Simulation summary

r²SCAN run on SrAgZn₂In (100) surface [Imm2, no. 44], thickness t = 6.5 Å finished: mean nearest-neighbour distance = 2.761 Å, film thickness measured between the outermost atomic centers = 4.576 Å, minimum interatomic distance = 2.550 Å
HSE run on ordered Hg₀.₄Zn₀.₆Te (112̄0) surface [R3m, no. 160], thickness t = 4.4 Å finished: mean nearest-neighbour distance = 2.622 Å, film thickness measured between the outermost atomic centers = 2.937 Å, minimum interatomic distance = 2.579 Å
r2SCAN+D3(BJ) run on Nb₂Mo₃S₇Se₃ [Cm, no. 8], sheet, number of layers: 2 finished: mean nearest-neighbour distance = 2.444 Å, vertical distance between the top and bottom atoms = 9.494 Å, average interlayer distance d = 6.186 Å
r²SCAN run on CaCuSn [P-62m], (10-10) surface, 12.7 Å film finished: mean nearest-neighbour distance = 2.806 Å, film thickness measured between the outermost atomic centers = 11.50 Å, minimum interatomic distance = 2.685 Å
rev-vdW-DF2 run on BiSbSeTe2 [R3m], sheet, 2 layers finished: mean nearest-neighbour distance = 3.000 Å, vertical distance between the top and bottom atoms = 17.16 Å, average interlayer distance d = 9.615 Å
r²SCAN run on Ba₂Al (101̄0) surface [P6̄2m, no. 189], thickness t = 15.2 Å finished: mean nearest-neighbour distance = 3.461 Å, film thickness measured between the outermost atomic centers = 13.34 Å, minimum interatomic distance = 3.364 Å
GGA-PBEsol run on CeSbTe, (001) film, thickness ~9 Å, Se replacing the outermost Te atoms finished: mean nearest-neighbour distance = 3.102 Å, vertical distance between the top and bottom atoms = 6.325 Å, nearest-neighbour separation between a substitutional atom and the host film = 3.127 Å
r2SCAN+rVV10 run on MnAsS₄ [C2/m, no. 12], sheet, number of layers: 2 finished: mean nearest-neighbour distance = 2.337 Å, vertical distance between the top and bottom atoms = 8.495 Å, average interlayer distance d = 5.769 Å
HSE06+D3 run on SiTe [Cmc21], sheet, 1 layer finished: mean nearest-neighbour distance = 2.445 Å, vertical distance between the top and bottom atoms = 4.444 Å, lattice constant a = 3.802 Å, b-axis lattice constant = 4.058 Å
GGA-PBEsol run on Sc₅IrIn₄ (110) surface [P4/mmm, no. 123], thickness t = 8.9 Å finished: mean nearest-neighbour distance = 2.950 Å, film thickness measured between the outermost atomic centers = 6.972 Å, minimum interatomic distance = 2.583 Å
r²SCAN run on Cu₈Ge (100) surface [I4/mmm, no. 139], thickness t = 11.4 Å finished: mean nearest-neighbour distance = 2.472 Å, film thickness measured between the outermost atomic centers = 9.934 Å, minimum interatomic distance = 2.411 Å
r²SCAN run on BaSr [P-3m1], (10-10) surface, 14.7 Å film finished: mean nearest-neighbour distance = 4.304 Å, film thickness measured between the outermost atomic centers = 13.08 Å, minimum interatomic distance = 4.237 Å